Simulation summary

| Formula | Symmetry | Method | Remark | Transverse elastic wave velocity in the polycrystal [km s⁻¹] | Debye temperature (elastic) [K] |
|---|---|---|---|---|---|
| Ag1 Cd1 Cu1 Ge1 S2 Te2 | P1 | MACE-MPA-0 (machine-learned potential) | - | 1.637 | 184.1 |
| As2 Ga6 P3 Sb1 | Cm | GFN1-xTB (tight binding) | - | 2.683 | 308.8 |
| Ni1 Pd5 V2 | I4/mmm | PET-OMat-S (machine-learned potential) | - | 2.876 | 394.5 |
| Cl2 F2 K1 Rb1 | Cmcm | SevenNet-l3i5 (machine-learned potential) | - | 1.518 | 173.4 |
| Cd4 Mg1 O6 Zn1 | Pm | PBEsol0 | - | 2.020 | 262.4 |
| Al2 Co1 Fe1 Mn2 | I4/mmm | MACE-MPA-0 (machine-learned potential) | - | 3.485 | 501.7 |
| Ag3Al2GaSe6 | C2 | DFT-LDA | - | 1.909 | 223.2 |
| Be1 Ge1 Na2 S1 Se3 | P1 | PET-MAD-S 1.6 (machine-learned potential) | - | 1.976 | 231.0 |
| Cd1 Sc2 Se1 Te3 | P1 | DFT (PBEsol) | - | 1.200 | 124.7 |
| F6 Fe1 Mn1 | R-3 | DFT (PBEsol) | not the ground state | 2.695 | 361.9 |
| Al4 Pd3 Ru1 | Im-3m | PET-OMAD-S (machine-learned potential) | - | 2.861 | 399.1 |
| Ca1 Pb1 Sn1 Te3 | Imm2 | DFT (PBEsol) | - | 1.969 | 204.9 |
| As2 Ga1 Ge1 Ru4 Sr2 | Amm2 | PET-OMat-S (machine-learned potential) | - | 2.642 | 321.6 |
| Mg2 O4 Pd1 | Cmmm | DFT (PBEsol) | - | 3.922 | 585.7 |
| Hg1 O8 W2 Zn3 | P1 | DFT (PBEsol) | - | 2.192 | 303.9 |
| Ba2SiGeSe6 | C2 | HISS | - | 1.415 | 153.1 |
| CuAgZnSiSe4 | I-4 | DFT (PBEsol) | - | 2.060 | 245.6 |
| Br5 Cd1 Cl1 Ir1 Rb1 | P1 | MACE-MPA-0+D3(BJ) (machine-learned potential) | - | 1.175 | 121.4 |
| CrB-type yttrium monosilicide | Cmcm | DFT (PBEsol) | - | 3.843 | 458.0 |
| S6 Te1 Zn7 | Imm2 | DFT (PBEsol) | - | 2.684 | 327.4 |
| Zr4TiV3As4 | C2/m | PET-MAD-S 1.6 (machine-learned potential) | - | 3.054 | 394.0 |
| NbZr3Ga2 | Fmm2 | DFT (PBEsol) | - | 3.152 | 392.1 |
| Br3 Cl2 H3 I1 Li3 | Cm | PET-OMat-S (machine-learned potential) | - | 1.362 | 154.0 |
| ordered BaSe0.25Te0.75 | Pmmm | DFT (PBEsol) | - | 1.900 | 183.7 |
| Cd6Te5S | I222 | DFT (r2SCAN) | - | 1.732 | 186.3 |
| Sc1 Ti1 | Pmma | PET-OMAD-S (machine-learned potential) | - | 2.581 | 318.4 |
| yttrium orthoniobate | P2/c | DFT (PBEsol) | - | 3.505 | 509.5 |
| Ag1 Al1 As1 Au1 S4 | P1 | hybrid DFT (HSE06) | doubtful: it relaxed to a cell whose proportions differ from the given one's by over 8% | 1.481 | 171.8 |
| As1 Rh4 Sb3 Se4 | R3 | SevenNet-l3i5+D3(BJ) (machine-learned potential) | - | 2.125 | 266.3 |
| Al3 P4 Zn5 | Cm | DFT (PBEsol) | - | 2.717 | 359.7 |
| Al2 Ga2 N3 P1 | Cmm2 | DFT (PBEsol) | - | 4.400 | 620.6 |
| Ba4 Pd4 Se3 Te1 | Imm2 | SevenNet-0 (machine-learned potential) | - | 1.660 | 183.7 |